Simulation summary

## Al3Ga5N6As2 (P3m1), neutral As vacancy (VAs) (next to 4 Ga), 48-atom host supercell
DFT (LDA) results
DOS near E_F (about ±0.4 eV): 0.085 states/eV per atom

## In6AgAuNi4 (P2/m), neutral Ag antisite on the Ni site (AgNi) (site 3 of 4), 36-atom host supercell
hybrid DFT (HSE06) results
DOS near E_F (about ±0.4 eV): 0.330 states/eV per atom

## Cu2NbZrSi4 (P4mm), neutral Si antisite on the Cu site (SiCu), 32-atom host supercell
r2SCAN+rVV10 results
DOS near E_F (about ±0.4 eV): 0.241 states/eV per atom

## Ag9Ca2Sr (C2/m), neutral Ca antisite on the Ag site (CaAg) (site 1 of 3), 36-atom host supercell
hybrid DFT (HSE06) results
DOS near E_F (about ±0.4 eV): 0.370 states/eV per atom

## AlRh2Nb (P4/mmm), neutral Al vacancy (VAl), 32-atom host supercell
hybrid DFT (HSE06) results
DOS near E_F (about ±0.4 eV): 0.527 states/eV per atom

## Pd6PtCr (P4/mmm), substitutional Ag impurity at the Pt site (AgPt), 1 out of 4
DFT (r2SCAN) results
DOS near E_F (about ±0.4 eV): 1.224 states/eV per atom
spin polarization around the Fermi energy: 38.36 %
maximum spin magnetic moment on a single atom: 3.444 Bohr magnetons

## TaSi3C4 (Amm2)
r2SCAN+SOC results
DOS near E_F (about ±0.4 eV): 0.244 states/eV per atom

## Ge2Si5C5 (P3m1), neutral Si interstitial, 48-atom cell
r2SCAN+SOC results
DOS near E_F (about ±0.4 eV): 0.092 states/eV per atom

## NbTa2N3 (P63/mmc), neutral N vacancy (VN) (next to 3 Nb and 3 Ta), 48-atom host supercell
SOGGA results
DOS near E_F (about ±0.4 eV): 0.309 states/eV per atom

## Sc3As2Te (P63/mmc), neutral Te antisite on the Sc site (TeSc) (next to 3 As and 3 Te), 48-atom host supercell
DFT (LDA) results
DOS near E_F (about ±0.4 eV): 0.346 states/eV per atom

## Ta3Sn (Pm-3n)
optB88-vdW results
DOS near E_F (about ±0.4 eV): 1.013 states/eV per atom

## Al12W (Im-3), substitutional Si impurity at the Al site (SiAl), 1 out of 24
DFT (r2SCAN) results
DOS near E_F (about ±0.4 eV): 0.293 states/eV per atom